We ran r2SCAN on ZrTiSi4 (space group Amm2) (+2% biaxial strain in the (001) plane) and found that its N(E) within ~0.2 eV of E_F is 0.231 states/eV per atom.

We ran PBEsol on La2CH2 (space group #119) (at a pressure of 4 GPa) and found that its volume is 22 Å^3/atom.

We ran r²SCAN+D3(BJ)-ATM on PdAu4Cu3Sn4 (space group #12) and found that its volume is 18 Å^3/atom.

When unstrained SiC (6H, P63mc) is measured, the hole mass is 1 m_e (single overall value). We ran GLLB-SC on 6H-SiC (space group P63mc) (+4.5% biaxial strain in the (0001) plane) and found that its directionally averaged hole effective mass (harmonic mean) is 0.489 m0.

When PdAg2Cu3Sn2 (space group #6) is calculated with PBE, the lattice parameter a is 4.994 Å, the lattice parameter b is 4.555 Å, the c-axis length is 5.826 Å, the density is 9.400 g/cm³, the mean nearest-neighbour distance is 2.757 Å and the β angle of the conventional unit cell is 90.64 °.

When ordered RuGe0.25Si0.75 (space group #146) is calculated with PBEsol, the E_f is -0.6 eV per atom.

We ran PET-OMat-S (machine-learned potential) on Mg7PbSe6Te2 (space group #38) (remark: without LO-TO splitting) and found that its maximum zone-center phonon frequency (no LO-TO splitting) is 294 1/cm.

When Ni6AuCu2Sn3 (space group Immm) (-2% biaxial strain in the (100) plane) is calculated with PBEsol, the volume is 13 Å^3/atom.